Within HSE06, Li4CeCu3F12 (lithium cerium copper fluoride) [Im-3] is found to have a maximum absolute local magnetic moment on Ce (atomic-sphere integration) of 0.96 μB and a maximum absolute local magnetic moment on Cu (atomic-sphere integration) of 0.57 μB. Within r²SCAN, the V-Cr-Co compound VCr2Co5 [I4/mmm] is found to have an average volume per atom of 11.6 Å3/atom. Within r²SCAN, the Y-Mg-Ni compound Y2Mg3Ni2 [C2/m] is found to have a density of electronic states at εF of 0.61 per eV per atom. Within r2SCAN+rVV10, BiMoS (bismuth molybdenum sulfide) [C2/m] is found to have an electron occupation of the 3p subshell per sulfur atom of 4.3 and a normalized first moment of the occupied S 3p projected density of states about EF of -4.47 eV. Pd2IrTe4 [C2/m] was studied in r²SCAN, where its CIE 1976 lightness equals 79, its color coordinate a* equals 1, its CIE 1976 b* coordinate equals 2 and its C* value in CIELAB color space equals 2. Within r²SCAN, the V-Ga-Al compound V6GaAl2 [P-1] is found to have an average volume per atom of 13.9 Å3/atom. Within r2SCAN+rVV10, C15H15N3O2S [P-1] is found to have a formation enthalpy of -0.10 eV per atom. Ba2O6PbTe [C2/m] was studied in r²SCAN, where its electron occupation of the 5p subshell per barium atom equals 5.9, its centre of gravity of the occupied Ba 5p states with respect to the top of the valence band equals -11.66 eV, its electron occupation of the 6s subshell per lead atom equals 1.8, its centre of gravity of the occupied Pb 6s states with respect to the top of the valence band equals -5.54 eV, its electron occupation of the 6p subshell per lead atom equals 1.0 and its centre of gravity of the occupied Pb 6p states with respect to the top of the valence band equals -4.23 eV. Within r²SCAN, Ag4AuF (silver gold fluoride) [P4/mmm] is found to have a CIE 1976 lightness of 87, a color coordinate a* of 3, a CIE 1976 b* coordinate of 26 and a C* value in CIELAB color space of 26. Li5Ni4AlO10 (lithium nickel aluminum oxide) [P1] was studied in HSE06, where its calculated energy gap equals 2.23 eV. Within r2SCAN+rVV10, RbGd2Ag3Te5 [Cmcm] is found to have an average Bader volume per Rb atom of 28.4 Å³, an average Bader volume per Ag atom of 22.7 Å³, an average Bader volume per Gd atom of 18.7 Å³ and an average Bader volume per Te atom of 40.1 Å³. PSScSe3 [P-1] was studied in r2SCAN+SOC, where its energy separation of the spin-split valence bands equals 0.00 meV, its linear spin-splitting coefficient for holes equals 0.00 eV Å, its magnitude of the conduction-band spin splitting equals 0.00 meV and its spin-splitting coefficient α for conduction electrons equals 0.00 eV Å. Bi4Mn3ScO12 (bismuth manganese scandium oxide) [C2] was studied in r2SCAN+U, where its shear modulus equals 60.1 GPa, its elastic modulus equals 150 GPa, its Poisson coefficient equals 0.25, its ρ equals 8.04 g cm⁻³, its B equals 95.0 GPa and its AU equals 0.42. the Sr-Mg-Cu compound SrMgCu [Immm] was studied in r²SCAN, where its Sr-site Vzz equals 1.27 ×10²¹ V/m², its EFG asymmetry parameter η at the Sr site equals 0.32, its Sr quadrupolar coupling magnitude equals 9.39 MHz, its highest ν_NQR(Sr) equals 1.55 MHz, its Mg-site Vzz equals 0.66 ×10²¹ V/m² and its EFG asymmetry parameter η at the Mg site equals 0.18. Within r2SCAN+rVV10, AsLa6S3Se2 [C2/m] is found to have a position of the reflectivity dip of 580 nm and a reflectance at the dip of 11 %. Within r²SCAN, Mg2MnSc2S6 (magnesium manganese scandium sulfide) [C2/m] is found to have a B/G of 1.53, a vl of 6.46 km/s, a vt of 3.82 km/s, a mean sound velocity vm of 4.23 km/s, a Debye temp. of 469 K and a κph,min of 1.1 W/(m·K). Within r2SCAN+rVV10, K2AgI3 (potassium silver iodide) [Pnma] is found to have a b-axis hole mass mh,b of 2.7 mₑ, an effective mass of holes in the c direction of 10 mₑ and a hole effective mass along the a axis of 11 mₑ. Within r²SCAN, the In-Ga-Sn compound InGa2Sn [Pmmn] is found to have a density of electronic states at εF of 0.44 per eV per atom. the La-Co-Bi compound La5CoBi2 [Pbam] was studied in r2SCAN+rVV10, where its shear modulus equals 26.4 GPa, its elastic modulus equals 66.8 GPa, its Poisson coefficient equals 0.27, its ρ equals 7.70 g cm⁻³, its B equals 45.6 GPa and its AU equals 0.49. Within HSE06, Bi2S3 (bismuth sulfide) [C2/m] is found to have a calculated energy gap of 1.17 eV. Experiment gives Bi2S3 (Pnma) a band gap of 1.28 eV. Within r2SCAN+rVV10, C5H6N4 [P-1] is found to have a hole effective mass mh* at 20° to the [101] axis of 3.9 mₑ, a hole effective mass mh* at 15° to the [11−1] axis of 9.3 mₑ and a hole effective mass mh* at 22° to the [1−1−1] axis of 27 mₑ. K2LiGaSb2 (potassium lithium gallium antimonide) [Ibam] was studied in r2SCAN+rVV10 shifted to the HSE06 gap, where its long-wavelength refractive index equals 2.91, its high-frequency dielectric constant equals 8.46, its real part of the complex refractive index at 589 nm equals 3.57, its Δn (long-wavelength limit) equals 0.313, its birefringence at 589 nm equals 0.717 and its direct-transition absorption onset at α = 1 × 10⁴ cm⁻¹ equals 1.56 eV. Within r²SCAN, the Sc-Hf-Zr compound Sc3HfZr4 [Pmn2_1] is found to have an unscreened plasma frequency of 2.16 eV, a r.m.s. Fermi speed of 1.94 ×10⁵ m/s, a ρ·λ of 22.7 ×10⁻¹⁶ Ω m², an ωp,min of 1.81 eV, a largest principal plasma frequency of 2.37 eV and a resistivity × MFP along the best axis of 20.1 ×10⁻¹⁶ Ω m². Within r²SCAN, the Cu-Au-Bi compound Cu4AuBi [F-43m] is found to have an unscreened free-carrier plasma energy ħω_p of 5.75 eV, a lowest plasmon energy of 14.80 eV, a plasmonic quality factor −ε1/ε2 at 633 nm of 0.62, a solar absorptivity of the opaque material of 27 %, a T_lum (film thickness 10 nm) of 25 % and a mean imaginary part of the interband dielectric function from 800 to 2500 nm of 64. Within r2SCAN+U, SrCo2O4 (strontium cobalt oxide) [Pmmn] is found to have a B/G of 2.19, a vl of 6.72 km/s, a vt of 3.58 km/s, a mean sound velocity vm of 4.00 km/s, a Debye temp. of 527 K and a κph,min of 1.5 W/(m·K). Within r²SCAN, the Ti-Pt-Zn compound Ti3Pt4Zn2 [C2/m] is found to have an electron occupation of the 3d subshell per titanium atom of 2.8, a normalized first moment of the occupied Ti 3d projected density of states about EF of -2.61 eV, an electron occupation of the 5d subshell per platinum atom of 9.0, a normalized first moment of the occupied Pt 5d projected density of states about EF of -4.06 eV, an electron occupation of the 3d subshell per zinc atom of 10 and a normalized first moment of the occupied Zn 3d projected density of states about EF of -7.56 eV. Al2C2NTi5 [R-3m] was studied in r²SCAN, where its 450 nm reflectance equals 50 %, its 550 nm reflectance equals 50 %, its 633 nm reflectance equals 48 % and its 650 nm reflectance equals 48 %. HfCl2 [P21/m] was studied in r2SCAN+rVV10, where its conduction-band mass along the layers equals 0.42 mₑ, its conduction-band density-of-states effective mass equals 2.7 mₑ, its effective density of states at the conduction band edge at 300 K equals 1.1e+20 cm⁻³, its energy difference between the first and second conduction bands equals 0.02 eV, its effective mass of holes equals 1.1 mₑ and its in-plane hole effective mass m*h,∥ equals 0.92 mₑ. SrNiO3 (strontium nickel oxide) [P6_3mc] was studied in r2SCAN+SOC, where its energy separation of the spin-split valence bands equals 0.00 meV and its magnitude of the conduction-band spin splitting equals 0.00 meV. PtTe2 (platinum telluride) [Pnma] was studied in r2SCAN+rVV10, where its Fermi-level DOS including spin-orbit effects equals 0.40 per eV per atom. AgCrO2 (silver chromium oxide) [P2/c] was studied in r2SCAN+U shifted to the HSE06 gap, where its long-wavelength refractive index equals 2.43, its high-frequency dielectric constant equals 5.92, its real part of the complex refractive index at 589 nm equals 2.57, its Δn (long-wavelength limit) equals 0.094, its birefringence at 589 nm equals 0.105 and its νd equals 14. FO4PZr [C2/c] was studied in r2SCAN shifted to the HSE06 gap, where its index of refraction at 589 nm along a principal axis tilted 57° from a equals 1.64, its refractive index along the b axis at 589 nm equals 1.72 and its refractive index (589 nm, 30° from c) equals 1.74.